Formula	System	Theory	Remark	Solution energy at the most stable site (per atom, from Cl2 gas) [eV]
additional Cl atom in a-Ir45Ta55	one amorphous cell, energetically most favourable site, Ta 2.41 Å, Ta 2.43 Å, Ta 2.44 Å, Ta 2.55 Å, Ta 2.67 Å nearby, zero-point energy excluded	RPBE on rescaled r2SCAN geometries	not checked against measurements; a site's energy may be too low, if the glass itself settled; a most stable site has a host atom moved to another place, and a lower one may have been missed; a learned potential made the glass	1.24